Relaxed structures from a DFT study of Fe on Ag's site at the 1/2⟨110⟩ edge dislocation in Ag (Fm-3m)

They can include metastable forms and reference structures, such as a clean host or a free molecule. Learned potentials proposed many of the starting structures, and made any amorphous part.

The defect in the dipole's cell (Ag743Fe, net moment 2.9 μB), relaxed in PBEsol with the first 500 atoms held:
744
Lattice="44.7243 0 0 0.0742 28.0606 2.4825 0 0 9.93" pbc="T T T"
Ag 2.851 1.278 0.74
Ag 17.828 1.309 0.727
Ag 5.831 1.37 0.713
Ag 8.823 1.406 0.7
Ag 11.834 1.407 0.698
Ag 14.84 1.382 0.706
Ag 26.768 0.944 0.816
Ag 29.738 0.881 0.825
Ag 32.713 0.858 0.827
Ag 35.686 0.871 0.828
Ag 38.652 0.923 0.821
Ag 41.619 1.02 0.801
Ag 23.794 1.052 0.793
Ag 44.594 1.149 0.772
Ag 20.813 1.187 0.76
Ag 2.205 8.219 0.763
Ag 18.615 8.267 0.823
Ag 4.942 8.344 0.886
Ag 15.89 8.344 0.969
Ag 7.666 8.354 1.034
Ag 10.408 8.318 1.119
Ag 13.159 8.323 1.093
Ag 7.291 3.689 1.427
Ag 10.323 3.689 1.405
Ag 13.361 3.683 1.412
Ag 16.388 3.652 1.448
Ag 22.384 3.413 1.539
Ag 1.283 3.509 1.516
Ag 19.396 3.549 1.497
Ag 4.277 3.631 1.471
Ag 36.99 10.206 1.524
Ag 39.812 10.262 1.542
Ag 28.304 3.215 1.581
Ag 31.247 3.175 1.585
Ag 34.188 3.17 1.587
Ag 37.128 3.201 1.586
Ag 25.353 3.294 1.567
Ag 40.073 3.27 1.574
Ag 43.03 3.377 1.551
Ag 42.62 10.367 1.566
Ag 0.684 10.513 1.605
Ag 39.712 17.345 1.584
Ag 3.462 10.659 1.667
Ag 6.243 10.733 1.748
Ag 17.342 10.686 1.708
Ag 42.49 17.479 1.653
Ag 0.55 17.631 1.697
Ag 3.353 17.748 1.724
Ag 6.171 17.817 1.743
Ag 14.646 17.824 1.748
Ag 9.02 10.729 1.817
Ag 11.79 10.718 1.832
Ag 14.562 10.723 1.789
Ag 8.997 17.844 1.758
Ag 11.822 17.844 1.761
Ag 8.808 5.973 2.09
Ag 11.844 5.965 2.076
Ag 14.892 5.957 2.115
Ag 17.975 5.896 2.209
Ag 5.738 5.956 2.161
Ag 41.464 5.625 2.344
Ag 23.972 5.651 2.331
Ag 44.409 5.737 2.311
Ag 21.005 5.773 2.288
Ag 2.676 5.865 2.253
Ag 29.819 5.511 2.363
Ag 32.726 5.492 2.366
Ag 35.631 5.503 2.367
Ag 38.542 5.545 2.361
Ag 26.904 5.562 2.354
Ag 38.371 12.588 2.378
Ag 41.173 12.672 2.41
Ag 43.964 12.809 2.443
Ag 7.437 27.154 2.445
Ag 10.408 27.176 2.444
Ag 13.383 27.163 2.445
Ag 2.026 12.96 2.481
Ag 4.818 13.067 2.527
Ag 40.976 19.775 2.482
Ag 40.269 26.726 2.541
Ag 43.249 26.849 2.509
Ag 1.503 26.981 2.479
Ag 19.326 27.015 2.471
Ag 4.472 27.089 2.455
Ag 16.354 27.112 2.452
Ag 7.614 13.105 2.576
Ag 10.404 13.104 2.605
Ag 13.193 13.098 2.594
Ag 15.985 13.076 2.55
Ag 43.745 19.926 2.555
Ag 1.839 20.052 2.575
Ag 4.688 20.14 2.578
Ag 7.549 20.188 2.581
Ag 10.413 20.203 2.584
Ag 13.275 20.193 2.583
Ag 34.289 26.625 2.573
Ag 37.287 26.649 2.564
Ag 1.36 1.215 3.238
Ag 4.34 1.331 3.207
Ag 19.32 1.252 3.226
Ag 7.325 1.394 3.187
Ag 10.328 1.41 3.181
Ag 13.339 1.399 3.183
Ag 16.335 1.353 3.197
Ag 34.17 7.833 3.171
Ag 37.033 7.854 3.174
Ag 39.893 7.911 3.177
Ag 42.737 8.008 3.181
Ag 0.821 8.142 3.21
Ag 39.749 14.986 3.238
Ag 28.253 0.907 3.305
Ag 31.225 0.865 3.309
Ag 34.2 0.86 3.31
Ag 37.169 0.891 3.308
Ag 25.282 0.993 3.289
Ag 40.134 0.966 3.295
Ag 22.304 1.118 3.26
Ag 43.105 1.082 3.269
Ag 19.987 8.192 3.252
Ag 3.578 8.291 3.299
Ag 42.539 15.107 3.282
Ag 0.601 15.26 3.319
Ag 17.251 8.322 3.375
Ag 6.304 8.363 3.445
Ag 3.395 15.386 3.351
Ag 6.198 15.457 3.383
Ag 9.004 15.478 3.409
Ag 11.808 15.476 3.415
Ag 14.612 15.46 3.395
Ag 0.195 22.325 3.434
Ag 3.134 22.431 3.405
Ag 6.052 22.502 3.391
Ag 8.961 22.537 3.387
Ag 11.866 22.54 3.388
Ag 14.774 22.515 3.392
Ag 14.527 8.338 3.522
Ag 41.941 22.197 3.485
Ag 9.034 8.334 3.572
Ag 11.785 8.315 3.603
Ag 38.895 22.092 3.571
Ag 5.781 3.67 3.93
Ag 8.806 3.692 3.894
Ag 11.843 3.686 3.887
Ag 14.876 3.675 3.91
Ag 23.871 3.349 4.037
Ag 41.549 3.32 4.047
Ag 44.516 3.442 4.017
Ag 20.892 3.481 4.002
Ag 2.778 3.575 3.977
Ag 17.894 3.609 3.955
Ag 38.402 10.228 4.015
Ag 41.218 10.309 4.035
Ag 26.83 3.249 4.058
Ag 29.776 3.19 4.066
Ag 32.718 3.168 4.068
Ag 35.658 3.181 4.069
Ag 38.599 3.23 4.064
Ag 44.016 10.436 4.065
Ag 2.073 10.59 4.115
Ag 41.101 17.405 4.104
Ag 4.852 10.708 4.189
Ag 15.952 10.715 4.233
Ag 43.88 17.557 4.16
Ag 1.949 17.695 4.195
Ag 4.76 17.789 4.216
Ag 7.584 17.835 4.234
Ag 10.41 17.846 4.244
Ag 13.234 17.837 4.239
Ag 43.327 24.556 4.23
Ag 1.575 24.684 4.197
Ag 4.529 24.784 4.176
Ag 7.472 24.844 4.168
Ag 16.298 24.805 4.175
Ag 10.412 24.866 4.168
Ag 13.353 24.854 4.169
Ag 7.633 10.738 4.27
Ag 10.406 10.721 4.314
Ag 13.175 10.72 4.3
Ag 37.328 24.352 4.319
Ag 40.337 24.427 4.273
Ag 16.433 5.937 4.64
Ag 7.278 5.972 4.6
Ag 10.327 5.968 4.559
Ag 13.363 5.963 4.571
Ag 19.499 5.839 4.736
Ag 4.199 5.92 4.693
Ag 28.363 5.532 4.842
Ag 31.273 5.498 4.847
Ag 34.178 5.494 4.849
Ag 37.086 5.52 4.848
Ag 25.441 5.602 4.827
Ag 40.001 5.581 4.837
Ag 22.495 5.708 4.795
Ag 42.932 5.678 4.812
Ag 1.173 5.801 4.769
Ag 39.773 12.623 4.877
Ag 42.57 12.736 4.909
Ag 0.633 12.886 4.944
Ag 39.609 19.711 4.902
Ag 2.988 27.04 4.948
Ag 5.954 27.127 4.931
Ag 14.869 27.143 4.93
Ag 17.839 27.069 4.942
Ag 8.922 27.17 4.926
Ag 11.896 27.174 4.927
Ag 3.421 13.022 4.986
Ag 6.216 13.094 5.035
Ag 42.354 19.851 5.01
Ag 38.779 26.68 5.037
Ag 41.759 26.784 5.008
Ag 44.739 26.916 4.976
Ag 20.815 26.952 4.968
Ag 9.01 13.107 5.078
Ag 11.798 13.101 5.087
Ag 14.588 13.092 5.058
Ag 0.425 19.994 5.052
Ag 3.261 20.101 5.06
Ag 6.118 20.168 5.062
Ag 8.981 20.199 5.065
Ag 11.844 20.201 5.067
Ag 14.705 20.178 5.064
Ag 35.791 26.632 5.053
Ag 44.594 1.149 5.736
Ag 20.813 1.187 5.725
Ag 2.851 1.278 5.705
Ag 17.828 1.309 5.692
Ag 5.831 1.37 5.678
Ag 8.823 1.406 5.665
Ag 11.834 1.407 5.663
Ag 14.84 1.382 5.671
Ag 35.602 7.84 5.655
Ag 38.464 7.878 5.658
Ag 41.318 7.954 5.66
Ag 44.147 8.07 5.673
Ag 2.206 8.219 5.728
Ag 41.145 15.039 5.744
Ag 26.768 0.944 5.781
Ag 29.738 0.881 5.79
Ag 32.713 0.858 5.792
Ag 35.686 0.87 5.793
Ag 38.651 0.923 5.786
Ag 41.619 1.02 5.766
Ag 23.794 1.052 5.758
Ag 18.615 8.267 5.788
Ag 43.932 15.184 5.784
Ag 1.997 15.329 5.818
Ag 4.796 15.429 5.849
Ag 4.942 8.344 5.851
Ag 15.89 8.344 5.934
Ag 7.601 15.472 5.88
Ag 10.407 15.479 5.898
Ag 13.21 15.471 5.89
Ag 43.437 22.262 5.939
Ag 1.668 22.382 5.9
Ag 4.594 22.471 5.879
Ag 7.507 22.523 5.871
Ag 10.414 22.542 5.87
Ag 13.32 22.531 5.872
Ag 16.231 22.489 5.879
Ag 7.666 8.354 5.999
Ag 40.428 22.137 6.005
Ag 10.408 8.318 6.084
Ag 13.159 8.323 6.058
Ag 4.277 3.631 6.436
Ag 7.291 3.689 6.392
Ag 10.324 3.689 6.37
Ag 13.361 3.683 6.378
Ag 16.388 3.652 6.413
Ag 28.304 3.215 6.546
Ag 25.353 3.294 6.532
Ag 40.073 3.27 6.54
Ag 22.384 3.413 6.504
Ag 43.03 3.377 6.516
Ag 1.283 3.509 6.481
Ag 19.396 3.549 6.462
Ag 36.99 10.206 6.489
Ag 39.812 10.262 6.507
Ag 42.62 10.367 6.531
Ag 39.712 17.345 6.549
Ag 31.247 3.175 6.55
Ag 34.188 3.17 6.552
Ag 37.128 3.201 6.55
Ag 0.684 10.512 6.57
Ag 3.462 10.659 6.632
Ag 42.49 17.479 6.618
Ag 8.942 24.859 6.65
Ag 6.243 10.733 6.713
Ag 17.343 10.687 6.673
Ag 0.55 17.631 6.662
Ag 3.353 17.748 6.689
Ag 6.171 17.817 6.708
Ag 8.997 17.844 6.723
Ag 11.822 17.844 6.725
Ag 14.646 17.824 6.713
Ag 41.834 24.489 6.733
Ag 0.092 24.622 6.695
Ag 3.054 24.738 6.667
Ag 6.001 24.819 6.653
Ag 14.825 24.834 6.654
Ag 17.773 24.765 6.664
Ag 11.883 24.864 6.651
Ag 9.02 10.73 6.781
Ag 11.79 10.718 6.797
Ag 14.563 10.723 6.754
Ag 38.835 24.379 6.779
Ag 11.843 5.965 7.041
Ag 5.738 5.956 7.126
Ag 8.807 5.973 7.055
Ag 14.893 5.957 7.08
Ag 2.676 5.865 7.218
Ag 17.974 5.896 7.174
Ag 29.819 5.511 7.328
Ag 32.726 5.492 7.331
Ag 35.631 5.503 7.332
Ag 38.542 5.546 7.326
Ag 26.904 5.562 7.319
Ag 41.464 5.625 7.309
Ag 23.972 5.651 7.296
Ag 44.409 5.737 7.276
Ag 21.005 5.773 7.252
Ag 38.371 12.589 7.343
Ag 41.173 12.673 7.375
Ag 43.964 12.809 7.408
Ag 2.026 12.96 7.446
Ag 40.976 19.775 7.447
Ag 1.503 26.981 7.444
Ag 19.326 27.015 7.436
Ag 4.472 27.089 7.42
Ag 16.354 27.112 7.416
Ag 7.437 27.154 7.41
Ag 10.408 27.176 7.409
Ag 13.383 27.163 7.411
Ag 4.818 13.067 7.492
Ag 7.614 13.105 7.541
Ag 15.985 13.076 7.515
Ag 43.745 19.926 7.52
Ag 1.839 20.052 7.54
Ag 4.688 20.14 7.543
Ag 7.549 20.188 7.546
Ag 10.413 20.203 7.549
Ag 13.275 20.193 7.548
Ag 34.289 26.625 7.538
Ag 37.287 26.649 7.529
Ag 40.269 26.726 7.506
Ag 43.249 26.849 7.474
Ag 10.404 13.104 7.57
Ag 13.192 13.098 7.559
Ag 10.327 1.41 8.146
Ag 13.339 1.398 8.148
Ag 34.17 7.833 8.136
Ag 37.033 7.854 8.139
Ag 39.893 7.911 8.141
Ag 42.737 8.008 8.146
Ag 22.304 1.118 8.225
Ag 43.105 1.082 8.234
Ag 1.36 1.215 8.203
Ag 4.34 1.331 8.172
Ag 19.32 1.252 8.191
Ag 7.325 1.394 8.152
Ag 16.335 1.353 8.162
Ag 0.821 8.142 8.175
Ag 19.987 8.192 8.217
Ag 39.749 14.986 8.203
Ag 42.539 15.107 8.247
Ag 28.253 0.907 8.27
Ag 31.225 0.865 8.274
Ag 34.2 0.86 8.275
Ag 37.169 0.891 8.273
Ag 25.282 0.993 8.254
Ag 40.134 0.966 8.26
Ag 3.578 8.291 8.264
Ag 17.251 8.322 8.34
Ag 0.601 15.26 8.284
Ag 3.395 15.386 8.316
Ag 6.198 15.457 8.348
Ag 6.304 8.363 8.41
Ag 9.004 15.478 8.374
Ag 11.808 15.476 8.38
Ag 14.612 15.46 8.36
Ag 41.941 22.198 8.45
Ag 0.196 22.325 8.399
Ag 3.134 22.43 8.37
Ag 6.052 22.502 8.356
Ag 8.961 22.537 8.352
Ag 11.866 22.54 8.353
Ag 14.774 22.515 8.357
Ag 9.034 8.333 8.537
Ag 14.527 8.338 8.487
Ag 38.895 22.092 8.536
Ag 11.785 8.315 8.568
Ag 2.778 3.575 8.942
Ag 17.894 3.609 8.92
Ag 5.782 3.67 8.895
Ag 8.805 3.692 8.86
Ag 11.843 3.686 8.852
Ag 14.877 3.675 8.874
Ag 26.83 3.249 9.023
Ag 29.776 3.19 9.031
Ag 32.718 3.168 9.033
Ag 35.658 3.181 9.034
Ag 38.599 3.23 9.029
Ag 23.871 3.349 9.002
Ag 41.55 3.319 9.012
Ag 44.516 3.442 8.982
Ag 20.893 3.481 8.967
Ag 38.402 10.228 8.98
Ag 41.218 10.309 9
Ag 44.016 10.436 9.03
Ag 2.073 10.59 9.08
Ag 41.101 17.405 9.068
Ag 43.88 17.557 9.124
Ag 4.529 24.783 9.141
Ag 7.472 24.844 9.133
Ag 16.298 24.805 9.14
Ag 10.413 24.866 9.133
Ag 13.353 24.854 9.134
Ag 4.852 10.708 9.154
Ag 7.633 10.737 9.235
Ag 15.952 10.715 9.198
Ag 1.949 17.695 9.159
Ag 4.761 17.789 9.18
Ag 7.584 17.835 9.198
Ag 10.41 17.847 9.208
Ag 13.234 17.837 9.203
Ag 40.337 24.427 9.238
Ag 43.327 24.556 9.195
Ag 1.575 24.684 9.162
Ag 10.405 10.721 9.279
Ag 13.175 10.721 9.265
Ag 37.328 24.352 9.284
Ag 10.328 5.968 9.524
Ag 13.363 5.963 9.535
Ag 16.434 5.937 9.606
Ag 7.278 5.973 9.566
Ag 1.173 5.801 9.734
Ag 19.5 5.839 9.701
Ag 4.199 5.92 9.658
Ag 28.363 5.532 9.807
Ag 31.273 5.498 9.812
Ag 34.178 5.494 9.814
Ag 37.086 5.52 9.813
Ag 25.441 5.602 9.792
Ag 40.001 5.581 9.802
Ag 22.495 5.708 9.76
Ag 42.932 5.678 9.777
Ag 39.773 12.623 9.842
Ag 42.57 12.736 9.874
Ag 0.633 12.886 9.909
Ag 39.609 19.711 9.866
Ag 44.739 26.916 9.94
Ag 2.988 27.04 9.912
Ag 20.815 26.952 9.932
Ag 5.954 27.127 9.895
Ag 14.869 27.143 9.894
Ag 17.839 27.069 9.906
Ag 8.921 27.17 9.89
Ag 11.896 27.174 9.892
Ag 3.421 13.022 9.951
Ag 6.216 13.094 10
Ag 9.01 13.106 10.043
Ag 14.588 13.092 10.023
Ag 42.354 19.851 9.974
Ag 0.425 19.994 10.016
Ag 3.261 20.101 10.024
Ag 6.118 20.168 10.026
Ag 8.981 20.199 10.029
Ag 11.844 20.201 10.031
Ag 14.705 20.178 10.028
Ag 35.791 26.632 10.017
Ag 38.779 26.68 10.001
Ag 41.759 26.784 9.972
Ag 11.798 13.101 10.052
Ag 35.602 7.84 10.62
Ag 38.464 7.878 10.623
Ag 41.318 7.954 10.625
Ag 44.147 8.07 10.638
Ag 41.145 15.039 10.708
Ag 43.932 15.184 10.748
Ag 1.997 15.329 10.782
Ag 4.796 15.429 10.813
Ag 7.601 15.472 10.844
Ag 4.595 22.471 10.843
Ag 7.507 22.523 10.835
Ag 10.414 22.542 10.834
Ag 13.32 22.531 10.836
Ag 16.231 22.489 10.843
Ag 10.406 15.479 10.862
Ag 13.21 15.471 10.854
Ag 43.437 22.262 10.903
Ag 1.668 22.382 10.864
Ag 40.428 22.137 10.969
Ag 3.054 24.739 11.631
Ag 6.002 24.819 11.617
Ag 14.825 24.834 11.618
Ag 17.773 24.765 11.628
Ag 8.943 24.859 11.614
Ag 11.883 24.864 11.615
Ag 38.835 24.379 11.743
Ag 41.834 24.489 11.697
Ag 0.092 24.622 11.659
Ag 21.371 8.113 0.733
Ag 28.516 10.227 1.525
Ag 31.339 10.193 1.511
Ag 34.164 10.189 1.512
Ag 25.703 10.295 1.55
Ag 22.903 10.406 1.585
Ag 20.122 10.563 1.635
Ag 25.85 17.371 1.562
Ag 23.069 17.513 1.649
Ag 20.278 17.663 1.697
Ag 17.469 17.768 1.726
Ag 32.771 19.718 2.148
Ag 30.023 19.699 2.207
Ag 35.519 19.691 2.203
Ag 29.957 12.57 2.35
Ag 32.76 12.557 2.337
Ag 35.565 12.558 2.349
Ag 38.246 19.675 2.344
Ag 27.154 12.621 2.377
Ag 24.356 12.707 2.42
Ag 27.301 19.698 2.357
Ag 21.569 12.855 2.459
Ag 18.78 12.996 2.501
Ag 24.579 19.799 2.488
Ag 25.292 26.752 2.535
Ag 22.307 26.883 2.501
Ag 21.808 19.958 2.551
Ag 18.987 20.078 2.572
Ag 16.136 20.154 2.578
Ag 31.275 26.629 2.572
Ag 28.274 26.664 2.562
Ag 31.307 7.837 3.17
Ag 25.596 7.935 3.177
Ag 28.447 7.869 3.172
Ag 22.768 8.043 3.196
Ag 31.372 14.935 3.152
Ag 34.16 14.929 3.152
Ag 36.953 14.933 3.188
Ag 25.789 15.017 3.233
Ag 28.58 14.956 3.177
Ag 23.002 15.147 3.29
Ag 20.213 15.298 3.326
Ag 17.416 15.407 3.361
Ag 20.632 22.356 3.429
Ag 17.693 22.454 3.402
Ag 23.611 22.228 3.476
Ag 26.653 22.113 3.571
Ag 29.729 22.067 3.657
Ag 32.776 22.067 3.679
Ag 35.818 22.06 3.653
Ag 29.993 17.311 3.942
Ag 32.764 17.316 3.917
Ag 35.539 17.3 3.948
Ag 29.927 10.205 4
Ag 32.751 10.19 3.992
Ag 35.577 10.194 3.999
Ag 24.301 10.342 4.049
Ag 27.108 10.252 4.019
Ag 27.223 17.331 4.026
Ag 38.319 17.309 4.024
Ag 21.512 10.485 4.09
Ag 24.454 17.437 4.11
Ag 18.733 10.634 4.152
Ag 21.674 17.594 4.161
Ag 18.874 17.723 4.195
Ag 16.059 17.801 4.22
Ag 22.227 24.588 4.222
Ag 19.253 24.715 4.191
Ag 31.257 24.346 4.346
Ag 34.298 24.343 4.347
Ag 28.228 24.366 4.319
Ag 25.218 24.457 4.268
Ag 31.396 19.714 4.645
Ag 34.148 19.71 4.644
Ag 28.555 12.588 4.844
Ag 31.357 12.562 4.824
Ag 34.161 12.556 4.822
Ag 36.968 12.568 4.845
Ag 28.663 19.681 4.762
Ag 36.885 19.673 4.751
Ag 25.755 12.654 4.881
Ag 22.963 12.779 4.924
Ag 25.945 19.735 4.919
Ag 20.176 12.931 4.961
Ag 17.384 13.046 5.008
Ag 23.198 19.885 5.008
Ag 20.401 20.025 5.048
Ag 26.783 26.701 5.035
Ag 23.798 26.817 5.001
Ag 17.563 20.122 5.058
Ag 29.773 26.641 5.052
Ag 32.781 26.624 5.055
Ag 29.973 14.942 5.646
Ag 32.764 14.933 5.63
Ag 35.554 14.928 5.649
Ag 32.739 7.833 5.652
Ag 27.019 7.897 5.658
Ag 29.876 7.85 5.654
Ag 24.178 7.984 5.667
Ag 21.371 8.114 5.698
Ag 27.185 14.971 5.688
Ag 38.351 14.951 5.695
Ag 24.399 15.078 5.75
Ag 21.611 15.226 5.791
Ag 18.817 15.361 5.827
Ag 16.015 15.44 5.861
Ag 22.114 22.296 5.932
Ag 19.158 22.41 5.896
Ag 25.118 22.17 6
Ag 28.188 22.07 6.106
Ag 37.353 22.066 6.1
Ag 31.256 22.068 6.156
Ag 34.293 22.063 6.156
Ag 31.376 17.316 6.411
Ag 34.149 17.31 6.408
Ag 28.516 10.228 6.491
Ag 31.338 10.195 6.478
Ag 34.164 10.19 6.477
Ag 25.703 10.296 6.516
Ag 28.599 17.308 6.489
Ag 36.927 17.296 6.466
Ag 22.905 10.41 6.551
Ag 20.123 10.564 6.601
Ag 25.852 17.369 6.584
Ag 23.068 17.517 6.623
Ag 20.278 17.665 6.663
Ag 17.469 17.768 6.692
Ag 23.718 24.523 6.727
Ag 20.737 24.656 6.687
Ag 29.738 24.347 6.818
Ag 32.778 24.345 6.833
Ag 35.815 24.342 6.819
Ag 26.721 24.396 6.778
Ag 32.772 19.718 7.112
Ag 30.028 19.704 7.171
Ag 35.52 19.691 7.169
Ag 27.155 12.625 7.349
Ag 29.953 12.579 7.316
Ag 32.758 12.559 7.303
Ag 35.563 12.559 7.314
Ag 27.303 19.658 7.34
Ag 38.247 19.675 7.31
Ag 24.362 12.718 7.387
Ag 21.571 12.856 7.424
Ag 24.574 19.814 7.449
Ag 18.781 12.998 7.466
Ag 21.806 19.961 7.518
Ag 18.985 20.079 7.537
Ag 16.135 20.154 7.544
Ag 31.274 26.628 7.537
Ag 28.275 26.663 7.527
Ag 25.292 26.752 7.501
Ag 22.306 26.885 7.467
Ag 31.307 7.838 8.135
Ag 25.596 7.937 8.143
Ag 28.447 7.871 8.137
Ag 31.363 14.939 8.116
Ag 34.155 14.93 8.117
Ag 22.769 8.044 8.161
Ag 36.951 14.933 8.153
Ag 28.566 14.985 8.159
Ag 25.805 15.051 8.212
Ag 23.008 15.15 8.253
Ag 20.218 15.3 8.292
Ag 17.418 15.407 8.326
Ag 23.605 22.233 8.445
Ag 20.629 22.358 8.393
Ag 17.692 22.454 8.368
Ag 26.65 22.098 8.532
Ag 29.73 22.063 8.624
Ag 32.772 22.066 8.644
Ag 35.817 22.059 8.619
Ag 29.958 17.311 8.914
Ag 32.758 17.315 8.883
Ag 35.536 17.3 8.913
Ag 29.926 10.209 8.965
Ag 32.752 10.189 8.957
Ag 35.578 10.194 8.964
Ag 24.302 10.348 9.014
Ag 27.108 10.257 8.985
Fe 27.226 17.335 8.989
Ag 38.32 17.309 8.989
Ag 21.511 10.483 9.055
Ag 18.733 10.634 9.116
Ag 24.492 17.432 9.066
Ag 21.682 17.593 9.125
Ag 18.877 17.723 9.16
Ag 16.059 17.801 9.185
Ag 25.221 24.448 9.233
Ag 22.224 24.591 9.189
Ag 19.252 24.715 9.157
Ag 31.257 24.346 9.312
Ag 34.297 24.342 9.311
Ag 28.226 24.361 9.281
Ag 31.39 19.712 9.611
Ag 34.144 19.708 9.609
Ag 28.654 19.655 9.721
Ag 36.883 19.672 9.716
Ag 28.554 12.597 9.811
Ag 31.359 12.561 9.787
Ag 34.163 12.555 9.788
Ag 36.968 12.568 9.809
Ag 25.756 12.666 9.847
Ag 22.961 12.776 9.886
Ag 20.175 12.93 9.926
Ag 25.956 19.697 9.864
Ag 17.383 13.046 9.972
Ag 23.209 19.882 9.974
Ag 20.406 20.023 10.012
Ag 17.565 20.122 10.023
Ag 29.771 26.64 10.016
Ag 32.782 26.624 10.02
Ag 26.783 26.699 9.999
Ag 23.8 26.814 9.965
Ag 32.739 7.832 10.617
Ag 27.019 7.898 10.622
Ag 29.876 7.851 10.618
Ag 24.178 7.985 10.631
Ag 29.981 14.936 10.614
Ag 32.766 14.932 10.593
Ag 35.556 14.927 10.613
Ag 27.186 15.008 10.638
Ag 38.351 14.95 10.66
Ag 24.391 15.07 10.715
Ag 21.608 15.224 10.755
Ag 16.014 15.44 10.826
Ag 18.816 15.36 10.791
Ag 22.114 22.293 10.897
Ag 19.159 22.409 10.861
Ag 25.126 22.15 10.961
Ag 28.2 22.074 11.062
Ag 31.256 22.067 11.122
Ag 34.293 22.063 11.119
Ag 37.353 22.066 11.065
Ag 28.596 17.32 11.393
Ag 31.377 17.315 11.368
Ag 34.15 17.309 11.373
Ag 36.927 17.296 11.429
Ag 26.721 24.394 11.741
Ag 23.723 24.517 11.689
Ag 20.737 24.654 11.653
Ag 29.739 24.35 11.784
Ag 32.778 24.345 11.797
Ag 35.815 24.341 11.783
